Within r2SCAN+rVV10, a Cl atom (in Al2Cl5; bonded to 2 Al) of reacted Al2Cl6 (split into Al2Cl5 (on Cu) and Cl (on Cu)) on bare (111)-oriented copper surface (adsorbate coverage of 1.14 per nm²) (remark: other products may be lower) is found to have a distance from Cl to its nearest bonded Al neighbour of 2.28 angstrom, a longest Cl–Al bond length of 2.29 angstrom and a height along the surface normal, measured from the adsorbate-free slab's topmost heavy atom of 3.7 angstrom.

A Cl atom (bonded to 2 Al of the surface) of reacted HfCl4 (split into Cl3Hf (on F and O) and Cl (on Al)) on amorphous Al<sub>2</sub>O<sub>3</sub> with 7.2 F atoms/nm² (adsorbate coverage of 0.90 per nm²) was studied in r2SCAN+rVV10 (remark: one small patch, and a learned potential made the glass; the surface is metastable, as it has a lower form; other products may be lower), where its distance from Cl to the nearest surface Al atom equals 2.25 angstrom, its longest Cl–Al bond length to the surface equals 2.46 angstrom and its height along the surface normal, measured from the adsorbate-free slab's topmost heavy atom equals -1.3 angstrom.